According to r²SCAN+U, Cu5F8 [C2/m] has a convex hull distance ΔE_hull of 109 meV per atom and a calculated density of 5.02 g/cc.
At the HSE06 hybrid DFT level, Cs2Pu3O14Se2 [P-1] shows a calculated minimum direct band gap of 2.81 eV.
At the r2SCAN meta-GGA level, MgNa2SiO4 [Pna21] shows an average Na Bader charge of 0.87 e, an average Mg Bader charge of 1.74 e, an average Si Bader charge of 3.30 e and an average O Bader charge of -1.70 e.
At the r2SCAN meta-GGA level, GaAgCa4 [C2/c] shows an interband imaginary permittivity ε″ at 0.5 eV of 72, an interband imaginary permittivity ε″ at 0.75 eV of 47, an interband imaginary permittivity ε″ at 1 eV of 32, an interband imaginary permittivity ε″ at 1.25 eV of 23, an interband imaginary permittivity ε″ at 1.5 eV of 17 and an interband imaginary permittivity ε″ at 2 eV of 9.2.